Ga2ZnLi (P2/m) by r2SCAN => crystal density 5.671 g/cc, nearest-neighbor distance averaged over all atoms 2.665 angstrom, length of lattice vector a 4.583 angstrom, c 7.348 angstrom, angle β between the conventional lattice vectors a and c 101.0 deg, ⟨d⟩ from the Zn site to its 12 NNs 2.804 angstrom
galena (PbS) (Fm-3m) by rev-vdW-DF2 => crystal density 7.498 g/cc, nearest-neighbor distance averaged over all atoms 2.981 angstrom, length of lattice vector a 5.962 angstrom, ⟨d⟩ from the S site to its 6 NNs 2.981 angstrom; vs measured: density = 7.5 g/cm³ (300 K), a = 5.936 Å (galena)
In2Cu3Ag3 (Pmm2) by PBE => crystal density 9.173 g/cc, nearest-neighbor distance averaged over all atoms 2.789 angstrom, length of lattice vector a 4.587 angstrom, cell length b 5.851 angstrom, c 5.017 angstrom, ⟨d⟩ from the In site to its 12 NNs 2.886 angstrom
Ge3Hf3N8 (Pm) by r2SCAN => crystal density 7.171 g/cc, nearest-neighbor distance averaged over all atoms 1.904 angstrom, length of lattice vector a 8.161 angstrom, cell length b 3.282 angstrom, c 8.263 angstrom, angle β between the conventional lattice vectors a and c 115.1 deg
Co2MgCd3O6 (P31m) by r2SCAN (remark: not the ground state) => crystal density 5.718 g/cc, nearest-neighbor distance averaged over all atoms 2.014 angstrom, length of lattice vector a 5.862 angstrom, c 5.614 angstrom, ⟨d⟩ from the Co site to its 4 NNs 2.006 angstrom
Zn4CdMg3Te8 (Pm) by PBE => crystal density 4.728 g/cc, nearest-neighbor distance averaged over all atoms 2.722 angstrom, length of lattice vector a 7.779 angstrom, cell length b 4.484 angstrom, c 14.78 angstrom, angle β between the conventional lattice vectors a and c 90.09 deg
Si5C4Sn (R3m), external pressure of 15 GPa by PBEsol => crystal density 4.470 g/cc, nearest-neighbor distance averaged over all atoms 1.834 angstrom, shortest Sn–X distance (X in the first shell) 2.082 angstrom, maximum distance from Sn to its first-shell neighbors 2.082 angstrom, ΔV/V_0 -17.58 %
AgCoMo6 (Pm-3), (001)-plane biaxial strain: -0.8% by PBEsol => crystal density 10.52 g/cc, nearest-neighbor distance averaged over all atoms 2.461 angstrom, shortest Co–X distance (X in the first shell) 2.710 angstrom, maximum distance from Co to its first-shell neighbors 2.736 angstrom, relative change in the (001) interplanar spacing 0.519 %
Rb2CdF2Cl2 (P4/mmm) by r2SCAN+D3(BJ) => crystal density 3.530 g/cc, nearest-neighbor distance averaged over all atoms 2.568 angstrom, length of lattice vector a 4.557 angstrom, c 8.886 angstrom, ⟨d⟩ from the Rb site to its 8 NNs 3.143 angstrom
Zr8CaBa7O24 (Pm-3m) by PBE => crystal density 5.826 g/cc, nearest-neighbor distance averaged over all atoms 2.283 angstrom, length of lattice vector a 8.448 angstrom, ⟨d⟩ from the Ba site to its 12 NNs 2.993 angstrom
InTaS2 (P-6m2) by PBEsol => crystal density 7.368 g/cc, nearest-neighbor distance averaged over all atoms 2.539 angstrom, length of lattice vector a 3.276 angstrom, c 8.725 angstrom, ⟨d⟩ from the Ta site to its 6 NNs 2.451 angstrom
BiNi (Fm-3m) by PBEsol => crystal density 11.52 g/cc, nearest-neighbor distance averaged over all atoms 2.682 angstrom, length of lattice vector a 5.364 angstrom, ⟨d⟩ from the Ni site to its 6 NNs 2.682 angstrom